When Hf2 O8 Si1 Ti1 [Cmm2] (biaxially strained by -1% in the (001) plane) is calculated with GLLB-SC (remark: doubtful), the electron effective mass is 2.20 electron masses.
We ran DFT-r2SCAN on In1 Mn1 Si1 [Pnma] (remark: doubtful) and found that its electron effective mass is 1.29 electron masses.
We ran optPBE-vdW on InGaAl6P8 [Cm] (remark: doubtful) and found that its electron effective mass is 0.43 electron masses.
When Hf3 O10 Sr4 [I4/mmm] (under 10 GPa) is calculated with DFT-PBEsol, the electron effective mass is 0.46 electron masses.
When Cs1 Rh1 S2 [R3m] is calculated with r2SCAN+rVV10, the electron effective mass is 0.51 electron masses.
We ran DFT-PBEsol on KNaBeGeCl6 [R3] (-2% biaxial strain in the (0001) plane) and found that its electron effective mass is 1.17 electron masses.
We ran DFT-HSE06 on Ag2 Cd1 Se3 Si1 Te1 [Cm] (under 1.5 GPa) and found that its electron effective mass is 0.14 electron masses.
We ran rev-vdW-DF2 on Kr [P6_3/mmc] (under 2 GPa) and found that its electron effective mass is 0.39 electron masses. Experimentally, Kr (solid, Fm-3m) at ambient pressure has an electron mass of 0.5 m_e (from Wannier series of methyl iodide impurity, impurity absorption spectra).
We ran DFT-PBEsol on La2 O7 Si2 [Fd-3m] and found that its electron effective mass is 0.35 electron masses.
We ran DFT-PBEsol on Lu1 O7 Ti2 Y1 [C2] (remark: doubtful) and found that its electron effective mass is 2.57 electron masses.
We ran DFT-r2SCAN on LuCuO3 [Pbcm] (+0.75% shear strain between [010] and [001]) (remark: doubtful) and found that its electron effective mass is 2.97 electron masses.
We ran DFT-r2SCAN on Au1 Ba2 Br1 Se2 [R-3m] and found that its electron effective mass is 0.60 electron masses.
When Al4 Sb2 Se1 Sn1 [I-42m] is calculated with DFT-r2SCAN, the electron effective mass is 0.19 electron masses.
We ran DFT-PBEsol on cooperite (PtS) and found that its electron effective mass is 1.10 electron masses.
When C6 Hf1 Si4 Zr1 [Cm] (biaxially strained by +1% in the (001) plane) is calculated with DFT-PBEsol, the electron effective mass is 0.32 electron masses.
When Hg1 S4 Sn1 Tl2 [C2] (in the unit cell of Cs2HgSnS4) is calculated with DFT-r2SCAN (remark: doubtful), the electron effective mass is 0.59 electron masses.
When orthorhombic SrSnO3 [Pnma] (sheared by +3.6% between the [001] and [010] axes) is calculated with DFT (LDA), the electron effective mass is 0.39 electron masses.
We ran TASK on CsNaMnH6 [F-43m] and found that its electron effective mass is 1.14 electron masses.
When H1 Rb1 Se1 [P2_1/m] is calculated with BEEF-vdW, the electron effective mass is 0.37 electron masses.
We ran DFT (LDA) on Ag1 Cu3 Ge2 S4 Se2 [P1] (remark: doubtful: the gap is so narrow that the bands may be inverted) and found that its electron effective mass is 0.06 electron masses.
We ran DFT-PBEsol on Ba1 Ge1 Li2 S3 Se1 [Cm] and found that its electron effective mass is 0.41 electron masses.
When C2 N2 O1 [Pbca] is calculated with rVV10, the electron effective mass is 0.85 electron masses.
When Ag2MoTe4 [I-42m] is calculated with LMBJ (remark: doubtful: the gap is so narrow that the bands may be inverted), the electron effective mass is 0.55 electron masses.
When I1 Li1 O3 [P6_3] ([0001] axis strained uniaxially by -1%) is calculated with DFT-PBEsol, the electron effective mass is 0.74 electron masses.
When Cl2 Cs2 F4 Hf1 [C2/m] is calculated with DFT-r2SCAN, the electron effective mass is 3.29 electron masses.
We ran DFT (LDA) on Be4 Se5 Te1 Zn2 [P3m1] and found that its electron effective mass is 0.18 electron masses.
When Cs2 I1 N3 [P4/mbm] is calculated with DFT-r2SCAN, the electron effective mass is 0.65 electron masses.
When Lu2 O5 Pb2 [P4/mmm] is calculated with WC, the electron effective mass is 0.25 electron masses.
We ran rMS-RPBEl on O6 Te1 Y2 [I-42m] and found that its electron effective mass is 0.71 electron masses.
We ran rev-vdW-DF2 on SiH4 [C2/c] and found that its electron effective mass is 0.65 electron masses.
We ran DFT-PBEsol on BaAs2O6 [C2/c] (-0.75% uniaxial strain along [001]) and found that its electron effective mass is 0.47 electron masses.
We ran mBJ on A-type Y2O3 [P-3m1] (-3.6% uniaxial strain along [1-100], other dimensions held) and found that its electron effective mass is 0.90 electron masses.